When the gas-phase reaction Rh(iPr-amd)(chd) + H2 → RhH(chd) + HiPr-amd (chd: 1,3-cyclohexadiene, iPr-amd: N,N'-diisopropylacetamidinato) is calculated with transition-state theory on ωB97M-V//PBE0-D3(BJ) (remark: not checked against measurements; the saddle lies below the separated products; unsure, as CCSD(T) disagrees; oxidative addition wasn't searched), the log10 of the rate per molecule in s⁻¹ at a co-reactant partial pressure of 100 Pa and 200 °C is -4.6, the log10 of the rate per molecule in s⁻¹ at a co-reactant partial pressure of 100 Pa and 300 °C is -2.4 and the log10 of the rate per molecule in s⁻¹ at a co-reactant partial pressure of 100 Pa and 400 °C is -1.6.

We ran r2SCAN+rVV10 on Lu,Ta-codoped polar orthorhombic Hf0.5Zr0.5O2 (Pca2₁) with 3.12% Lu and 3.12% Ta on the cation sites (stress-free, one quasi-random Hf15Zr15LuTaO64 cell, lowest unconstrained path found for polarization reversal in 32 formula units) (remark: not checked against measurements) and found that its ferroelectric switching barrier is 54.5 meV per formula unit.